Calculated properties

antifluorite Mg₂Ge, neutral Mg vacancy defect, 24-atom supercell, Ge-rich conditions; LDA (remark: doubtful: it includes the strain energy of another functional's geometry); formation energy: 1.30 eV
hexagonal yttrium carbide (YC₆) (P6₃/mmc, hexagonal), neutral Y vacancy defect, 42-atom supercell, C-rich conditions; r2SCAN (remark: doubtful: it includes the strain energy of another functional's geometry); formation energy: -0.35 eV
trigonal mercury telluride (HgTe) (P3₂21, trigonal), neutral F in an interstitial position, +2.25% biaxial (0001) strain, 24-atom supercell, Te-rich conditions; r²SCAN+D4 (remark: doubtful: it includes the strain energy of another functional's geometry); formation energy: -1.46 eV
cubic ReO3 (Pm-3m), neutral C interstitial, 32-atom cell, Re-rich; PET-OMat-S (machine-learned potential); formation energy: 3.06 eV
trigonal potassium sodium chloride (K₂NaCl₃) (P-3m1, trigonal), neutral Na vacancy defect, -1.2% biaxial strain in the (0001) plane (cubic {111}), 24-atom supercell, referenced to the pure elements; LDA (remark: doubtful: it includes the strain energy of another functional's geometry); formation energy: 5.25 eV
Hf2Ta2TiSe10 (P3m1), neutral Se vacancy (site 9 of 10), 45-atom cell, from the pure elements; rev-vdW-DF2 (remark: doubtful: it includes the strain energy of another functional's geometry); formation energy: 2.82 eV
rhombohedral SnCdSeTe (R3m, rhombohedral), neutral antisite Sn on the Se sublattice, relative to the pure elements, supercell of 28 atoms; RPBE (remark: doubtful: it includes the strain energy of another functional's geometry); formation energy: 1.64 eV
trigonal K₂GeF₆ (P-3, trigonal), neutral interstitial F, relative to the pure elements, supercell of 27 atoms; revTPSS (remark: doubtful: it includes the strain energy of another functional's geometry); formation energy: 1.31 eV
Zn3SiGe2N6 (C2/m), neutral Zn vacancy (site 2 of 2), 36-atom cell, from the pure elements; LDA (remark: doubtful: it includes the strain energy of another functional's geometry); formation energy: 2.16 eV
trigonal ordered WS₁.₅Te₀.₅ (P3m1, trigonal), neutral antisite Te on the W sublattice (next to 6 S), relative to the pure elements, supercell of 24 atoms; rev-vdW-DF2; formation energy: 5.50 eV
triclinic sodium manganese oxide (NaMnO₂) (P-1, triclinic), neutral Mn vacancy defect, relative to the pure elements, supercell of 32 atoms; r2SCAN (remark: doubtful: it includes the strain energy of another functional's geometry); formation energy: 5.26 eV
monoclinic ordered Zr₀.₄Ti₀.₆ (Cm, monoclinic), neutral antisite Zr on the Ti sublattice (site 4 of 6), 30-atom supercell, Ti-rich conditions; PBEsol; formation energy: -0.05 eV
HfTaNbC3 (I4mm), neutral O interstitial, 30-atom cell, from the pure elements; r2SCAN; formation energy: 1.32 eV
rhombohedral Zr₆CN₃ (R3, rhombohedral), neutral N vacancy defect (site 2 of 3), relative to the pure elements, supercell of 30 atoms; LDA (remark: doubtful: it includes the strain energy of another functional's geometry); formation energy: 4.64 eV
spinel CdIn2O4 (Fd-3m), neutral Cd vacancy, 28-atom cell, from the pure elements; PBE (remark: doubtful: it includes the strain energy of another functional's geometry); formation energy: 5.63 eV
orthorhombic molybdenum rhenium sulfide (Mo₃ReS₈) (Pmm2, orthorhombic), neutral Mo vacancy defect (site 3 of 3), relative to the pure elements, supercell of 24 atoms; r²SCAN+D3(BJ); formation energy: 6.87 eV